{"compound": "tetragonal BaTiO3(100) on an orthorhombic PbZrO3(001) substrate", "method": "r²SCAN+rVV10", "work of separation [J/m²]": 2.53, "shortest distance across [Å]": 2.11, "interface dipole [eV]": -2.26}
{"compound": "P6/mmm TaB2(10-12) on Fm-3m LaSe(100)", "method": "r²SCAN+rVV10", "work of separation [J/m²]": 2.10, "shortest distance across [Å]": 2.81, "contact potential [eV]": 1.92}
{"compound": "orthorhombic TiGe2(010)/SiO2(101) (I-42d) contact", "method": "r²SCAN+rVV10 with HSE06 band edges", "remark": "this method failed a lab check: a barrier's change between two metals on one substrate", "electron barrier [eV]": 3.64, "hole barrier [eV]": 4.18}
{"compound": "monoclinic BaTi2O5(10-1) on a tetragonal Ga2AsP(100) [zincblende (110)] substrate", "method": "r²SCAN+rVV10", "work of separation [J/m²]": 1.09, "shortest distance across [Å]": 1.94, "interface dipole [eV]": -0.59}
{"compound": "rhombohedral InF3(01-12)/trigonal Mg3Nb6O11(0001) heterointerface", "method": "r²SCAN+rVV10 with HSE06 band edges", "valence offset (film less substrate) [eV]": -5.95, "conduction offset (film less substrate) [eV]": -0.69}
{"compound": "hexagonal MoS2(0001)/tetragonal GeO2(110) heterointerface", "method": "r²SCAN+rVV10 with HSE06 band edges", "valence offset (film less substrate) [eV]": 3.45, "conduction offset (film less substrate) [eV]": 1.14}
{"compound": "crystalline MoAlN2 on amorphous Al2O3 with 7 O/nm² between them", "method": "r2SCAN", "remark": "a learned potential made the glass", "work function of the parted electrode [eV]": 5.466}
{"compound": "β-W(110)/tetragonal CdZnTe2(112) [zincblende (110)] contact", "method": "r²SCAN+rVV10 with HSE06 band edges", "remark": "this method failed a lab check: a barrier's change between two metals on one substrate", "electron barrier [eV]": 0.69, "hole barrier [eV]": 0.84}